First-principles data

## wurtzite GaN with 8.33% Sr and 8.33% Ge on the cation sublattice, 0 GPa, one Ga40Sr4Ge4N48 quasirandom supercell, spatially uniform +P to −P switching through P6_3/mmc
HSE06 on r2SCAN+rVV10 geometries results
computed band gap (at the transition state): 2.11 eV

## wurtzite AlN with 16.7% Ca and 16.7% Sn on the cation sublattice, zero external stress, single Al32Ca8Sn8N48 SQS cell, lowest-lying free (unconstrained) switching path found, 48-f.u. cell
HSE06 on r2SCAN+rVV10 geometries results
computed band gap (at the transition state): 2.23 eV

## polar orthorhombic (Pca21) ZrO2 with Sc on 12.5% of the cation sites and W on 6.25% of the cation sites, relaxed lattice parameters and positions (zero stress), one Zr26Sc4W2O64 SQS, no configurational averaging
PBEsol results
remark: not checked against measurements
computed band gap (counting any defect levels): 2.38 eV

## wurtzite Al0.75Sc0.25N with 8.33% Mg and 8.33% Si on the cation sublattice, relaxed lattice parameters and positions (zero stress), one Al28Sc12Si4Mg4N48 SQS, no configurational averaging
HSE06 on r2SCAN+rVV10 geometries results
remark: this method missed its lab check
computed band gap (counting any defect levels): 3.99 eV

## polar orthorhombic (Pca21) ZrO2 with La on 6.25% of the cation sites, Sc on 6.25% of the cation sites and compensating vacancies on 3.12% of the O sites, stress-free, one quasi-random Zr28La2Sc2O62 cell, uniform polarization reversal with the polar and spacer layers swapping roles
HSE06 on r2SCAN+rVV10 geometries results
remark: a more distorted form of the stress-free polar phase is lower; includes an atom's hop to another site
computed band gap (at the transition state): 5.32 eV

## layered hexagonal phase of Al0.75Sc0.25N containing calcium at 8.33% and hafnium at 8.33% of the cation sites, constrained to stay flat, relaxed lattice parameters and positions (zero stress), one Al28Sc12Hf4Ca4N48 SQS, no configurational averaging
LDA results
remark: the same calculation in HSE06 missed its lab check
computed band gap (counting any defect levels): 1.28 eV

## Zn0.67Mg0.33O in the NaCl (B1) structure containing 16.7% strontium on the metal sites, relaxed lattice parameters and positions (zero stress), one Zn24Mg16Sr8O48 SQS, no configurational averaging
HSE06 on r2SCAN+rVV10 geometries results
remark: this method missed its lab check
computed band gap (counting any defect levels): 3.58 eV

## antipolar orthorhombic Pbca Hf0.5Zr0.5O2, lattice-matched to the polar phase's (011) plane under +1% biaxial strain, own minimum-energy orientation, cation disorder from a single Hf16Zr16O64 SQS
HSE06 on r2SCAN+rVV10 geometries results
remark: not checked against measurements
computed band gap: 5.60 eV

## a bilayer of GaSe-type GaInTe2 (Te-Ga-In-Te from the bottom) in AbbA BaaB stacking, sites lettered from the bottom, anions in capitals
rev-vdW-DF2 with spin-orbit coupling results
remark: not checked against measurements
computed band gap: 0.65 eV

## wurtzite AlN with 16.7% Be and 16.7% Ti on the cation sublattice, 0 GPa, one Al32Be8Ti8N48 quasirandom supercell, spatially uniform +P to −P switching through P6_3/mmc
HSE06 on r2SCAN+rVV10 geometries results
computed band gap (at the transition state): 1.40 eV

## wurtzite AlN with 16.7% Mg and 16.7% Si on the cation sublattice, uniform switching path through layered-hexagonal, (0001) film, ε_biax = -1%, one quasirandom Al32Mg8Si8N48 cell
HSE06 on r2SCAN+rVV10 geometries results
computed band gap (at the transition state): 4.35 eV

## tetragonal (P42/nmc) HfO2 with Y on 6.25% of the cation sites and Mo on 3.12% of the cation sites, stress-free, one quasi-random Hf29Y2MoO64 cell
HSE06 results
remark: not checked against measurements; the tetragonal cell is distorted, and is tetragonal only on average
computed band gap (counting any defect levels): 3.95 eV